Calculated properties

- H2O2 on O-precovered Mo(110) (10.7 O/nm²), 1.12 nm² cell: rev-vdW-DF2 (remark: an adsorbed state may be short-lived; the layer has a lower arrangement that the search missed) Bader net charge Q_ads 0.03 e, work-function difference between the surface with and without the adsorbate -0.57 eV, highest harmonic vibrational frequency of the adsorbate 3517 cm^-1
- CHCHCCHCHCHC_ads on rhodium (100): rev-vdW-DF2 Bader net charge Q_ads -0.80 e, ΔΦ upon adsorption (1 adsorbate per 1.16 nm²) -0.78 eV, highest harmonic vibrational frequency of the adsorbate 3062 cm^-1